DFT results

HSE06 ΔSCF on r²SCAN geometries run on amorphous In-Ga-Zn oxide (In:Ga:Zn = 1:4:1), O atom (neighbours Ga at 1.93 Å (which has 4 O), Zn at 1.97 Å (4 O), In at 2.24 Å (5 O), In at 2.25 Å (4 O); 2.79 Å from the defect) at an O vacancy (charge 0; the missing O was bonded to 1 In and 2 Ga; nearest metals In at 1.1 Å, Ga at 1.5 Å, Ga at 3.2 Å, Ga at 3.3 Å and Ga at 3.4 Å) (remark: not checked against measurements; a learned potential made the glass; includes a lasting rearrangement of the glass) finished: core-electron binding energy shift ΔCEBE of O 1s from the O mean in the defect-free film = 0.20 eV
PBEsol ΔSCF on HSE06 geometries run on nitrided SiO2 on Si(001), O atom (bonded to 2 Si at 1.62 to 1.66 Å with an angle of 144°; 3.2 Å from the defect's centre; 1.7 Å into the amorphous SiO2 from the interface) at a Si dangling bond (backed by three Si, a model of the Pb1 centre) (charge -1; 0.3 Å into the Si from the interface) in a stack (remark: atoms' shifts narrowly missed their lab check; one small model of the interface) finished: O 1s binding energy shift with respect to the same atom without the defect = -0.73 eV, O 1s initial-state shift referenced to the same atom without the defect = -0.68 eV, ΔEB^final(O 1s), screening term only, vs. the same atom without the defect = -0.05 eV